Calculated properties

| formula | symmetry | system | functional | remark | result |
|---|---|---|---|---|---|
| amorphous In-Ga-O with In:Ga = 3:1 | - | O atom (bonded to 4 In; 3.30 Å from the defect) at an O vacancy (charge 0; the missing O was bonded to 3 In and 1 Ga; nearest metals In at 1.5 Å, In at 2.4 Å, Ga at 2.5 Å, In at 2.6 Å and In at 2.8 Å) | HSE06 on r²SCAN geometries | such values missed their lab check; a learned potential made the glass; it may ionize in a larger cell; includes a lasting rearrangement of the glass | C_Q(¹⁷O) -1.60 MHz |
| bare RuAl(110) | - | recoil ejection of Ru from the surface, kick along the outward normal to the Ru atom, which has 4 Ru-Ru and 6 Ru-Al bonds to the surface and is outermost, 1.00 nm² cell at 0 K | r²SCAN molecular dynamics | not checked against measurements; from the kinematics of one elastic head-on hit from behind, so not a sputtering threshold | He ion energy at which the maximum energy transfer equals the threshold recoil energy 52.9 eV; Ne ion energy at which the maximum energy transfer equals the threshold recoil energy 14.0 eV; Ar ion energy at which the maximum energy transfer equals the threshold recoil energy 9.54 eV; Kr ion energy at which the maximum energy transfer equals the threshold recoil energy 7.82 eV; Xe ion energy at which the maximum energy transfer equals the threshold recoil energy 7.88 eV; electron energy E<sub>e</sub> required to produce the threshold recoil in a head-on elastic collision 280 keV |
| amorphous In-Zn-O with In:Zn = 1:2 | - | O atom (bonded to 1 In and 3 Zn at 1.94 to 2.11 Å), melt-quench model no. 6, without defects | HSE06 on r²SCAN geometries | such values missed their lab check; a learned potential made the glass | C_Q(¹⁷O) 1.68 MHz |
| amorphous In-Ga-O with In:Ga = 1:1 | - | In atom (bonded to 6 O; 3.02 Å from the defect) at an O vacancy holding one H (charge -1; as H on metal; the missing O was bonded to 3 In and 1 Ga; nearest metals Ga at 1.5 Å, In at 2.4 Å, In at 2.4 Å, In at 2.5 Å and Ga at 3.6 Å) | r2SCAN | not checked against measurements; a learned potential made the glass; it may ionize in a larger cell; metals trap two of the electrons, and in HSE06 such forms are almost never as stable as charge +1; without the cell's charged background, about 0.2 eV higher per unit of positive charge; with the core hole its sign may differ | initial-state In 1s binding energy relative to the average for indium in the defect-free film -0.12 eV; initial-state contribution to the In 1s binding energy shift, referenced to the same atom with no defect present 0.06 eV |
| titanium trialuminide (TiAl3) | I4/mmm, #139 | substitutional Bi on the Al site, most stable of the symmetry-inequivalent sites | r2SCAN | - | μ(Bi) 0 Bohr magnetons; relaxation volume 11.0 Å^3; minimum Bi-Al distance 2.84 angstrom; minimum Bi-Ti distance 2.89 angstrom |
| a-In–Ga–Zn–O with cation ratio In:Ga:Zn = 3:2:1 | - | O atom (bonded to 1 In, 1 Ga and 1 Zn; 3.67 Å from the defect) at interstitial H (charge -1; as H on metal; nearest metals Ga at 1.5 Å, In at 2.3 Å, Ga at 3.4 Å, Ga at 3.7 Å and Zn at 3.8 Å) | LAK on r²SCAN geometries | such values missed their lab check; a learned potential made the glass; usually not the lowest form at this charge; includes a lasting rearrangement of the glass | C_Q(¹⁷O) 5.67 MHz |
| (0001) surface of β-Si<sub>3</sub>N<sub>4</sub> covered with NH<sub>2</sub> (6.0 nm⁻²) and NH (6.0 nm⁻²) | - | reaction N-H* + SiHMe(OEt)2 → N-SiHMe(OEt)* + EtOH (first ligand exchange), periodic cell with a 1.50 nm² cross section | r²SCAN+rVV10 | this method missed its lab check on barriers; a higher saddle may lie on the way | activation energy from the adsorbed state 1.30 eV; E(TS) − E(separated reactants) 0.58 eV; reverse barrier height measured from the adsorbed product state 0.73 eV; effective activation barrier E<sub>eff</sub> (maximum height of any state above any preceding state, desorption included) 1.30 eV |
| CH<sub>2</sub>NH<sub>2</sub>* on Al-terminated D0₂₃ (tI16) ZrAl<sub>3</sub>(110) | - | - | rev-vdW-DF2 | this method missed its lab check | ΔE<sub>form</sub> with CH<sub>4</sub>, NH<sub>3</sub> and H<sub>2</sub> gases as the energy reference 0.06 eV |
| Si-H bond oxidation by H<sub>2</sub>O<sub>2</sub> with HCl in aqueous solution, SiH(GeH<sub>3</sub>)<sub>2</sub>-H cluster model of SiGe | - | extra explicit H2O: 3, etchant: 1 M and preassociated, oxidation: single-step | LC-ωPBE-D3(BJ)/SMD//B3LYP-D4 | this method missed its lab check | free energy of activation ΔG<sub>act</sub> (25 °C, max. rise from reactants or any prior minimum) 162.2 kJ/mol; log10 of the pseudo-first-order Eyring rate constant per bond in s⁻¹ at 25 °C and 1 mol/L preassociated etchant -15.6 |
| bare hexagonal La2O3(0001) | - | Hf atom (bonded to 3 N and 5 C, and to O of the surface) of intact adsorbed HfCp(NMe2)3, coverage 0.83 per nm² | r²SCAN ΔSCF on r²SCAN+rVV10 geometries | not checked against measurements; less sure for a transition metal in a compound | initial-state part of the Hf 4f7/2 shift (relative to Hf bonded to 3 N and 5 C in gaseous HfCp(NMe2)3) 1.06 eV |
| OH-functionalized Si(100)-(2×1) with one OH/H pair on each dimer, identically oriented throughout the row | - | reaction O-H* + O-Ta(NMe2)4* → (O)2Ta(NMe2)3* + HNMe2 (later ligand exchange; following O-H* + Ta(NMe2)5 → O-Ta(NMe2)4* + HNMe2; the grafted Ta is bonded to one O of the surface), periodic cell with a 1.18 nm² cross section | RPBE//r²SCAN+rVV10 | r2SCAN+rVV10 missed its lab check on barriers; may be largely strain | activation energy 0.33 eV; reverse barrier height measured from the adsorbed product state 0.57 eV; effective activation barrier E<sub>eff</sub> (maximum height of any state above any preceding state, desorption included) 0.33 eV |
| one Li atom on free-standing pristine monolayer 1H-WSe2, at 2% biaxial tension | - | - | HSE06+rVV10 on r²SCAN+rVV10 geometries | the same calculation in r2SCAN+rVV10 missed its lab check | E<sub>ads</sub> at the most favorable site, referenced to the isolated atom, positive for binding 1.51 eV; E<sub>TS</sub> − E<sub>free</sub> atom for penetration through the sheet 0.99 eV |
| the gas-phase protolysis ReF6 + HI → ReF5I + HF | - | - | transition-state theory with Eckart tunneling on CCSD(T)//ωB97X-D3(BJ) | the same calculation in ωB97M-V missed its lab check on rates; strong spin-orbit coupling is left out; its basis overbinds saddles with such heavy atoms, so the barrier is probably too low | log10 k<sub>HPL</sub> at 100 °C (k in cm³/molecule/s) -28.4; log10 k<sub>HPL</sub> at 200 °C (k in cm³/molecule/s) -25.2; log10 k<sub>HPL</sub> at 300 °C (k in cm³/molecule/s) -23.1; log10 k<sub>HPL</sub> at 400 °C (k in cm³/molecule/s) -21.6 |
| gaseous YI2 | - | name: yttrium diiodide | G0W0@ωB97X-D3(BJ)//ωB97X-D3(BJ) | not checked against measurements | binding energy of occupied level 1, counted from the highest, with levels of like energy grouped 6.7 eV; binding energy of occupied level 2, counted from the highest, with levels of like energy grouped 9.9 eV; binding energy of occupied level 3, counted from the highest, with levels of like energy grouped 10.0 eV; binding energy of occupied level 4, counted from the highest, with levels of like energy grouped 10.3 eV; binding energy of occupied level 5, counted from the highest, with levels of like energy grouped 11.1 eV; binding energy of occupied level 6, counted from the highest, with levels of like energy grouped 20.4 eV |
| Si-C bond cleavage of the SiF<sub>3</sub>-CH<sub>2</sub>F cluster by molecular HF in aqueous solution (pristine or plasma-exposed low-k film model) | - | 3 added explicit waters, c(etchant) = 1 mol/L, along the associative path | r²SCAN-D4/SMD//B3LYP-D4 | this method missed its lab check | ΔG<sub>RC</sub> relative to isolated reactants (T = 25 °C) 23.2 kJ/mol; Gibbs energy of the first transition state relative to the separated reactants (Si-F forms, Si-O forms and H transfer, 25 °C) 59.5 kJ/mol; ΔG(separated reactants → intermediate adduct) at 25 °C 16.0 kJ/mol; ΔG of TS2 vs. separated reactants (Si–C cleavage + H transfer, 25 °C) 105.0 kJ/mol; ΔG(separated reactants → product complex) at 25 °C -113.4 kJ/mol |
| O vacancy with added H near the interface of SiO2 on the polar faces of 4H-SiC (model 3) | - | depth 0.8 Å in a-SiO<sub>2</sub> from interface 1, on Si-face 4H-SiC (0001) | HSE06 | one site in one model; one charge is only metastable; the passivant doesn't stay bonded at the defect; this method missed its lab check | +3/+2 CTL referenced to the 4H-SiC VBM -0.63 eV; +3/+1 CTL referenced to the 4H-SiC VBM -0.89 eV; +2/+1 CTL referenced to the 4H-SiC VBM -1.15 eV |